{"compound": "amorphous InGaZnO4 of low density (4.75 g/cm³)", "system": "In atom (neighbours O at 2.10, 2.15, 2.15, 2.18 and 2.19 Å; nearest metal Zn at 2.92 Å; 4.38 Å from the defect) at an O vacancy (charge +1; the missing O was bonded to 3 In; nearest metals In at 1.8 Å, In at 2.0 Å, In at 2.2 Å, Zn at 3.2 Å and Zn at 3.4 Å)", "method": "LAK on r2SCAN geometries", "remark": "not checked against measurements; a learned potential made the glass; the isotropic part lacks core polarization; this form is never the stable one in HSE06", "A_iso(¹¹⁵In) [MHz]": 95.0, "principal ¹¹⁵In hyperfine coupling constant of least magnitude [MHz]": 94.0, "principal ¹¹⁵In hyperfine coupling constant of intermediate magnitude [MHz]": 94.0, "largest-magnitude eigenvalue of the In-115 hyperfine matrix [MHz]": 97.0}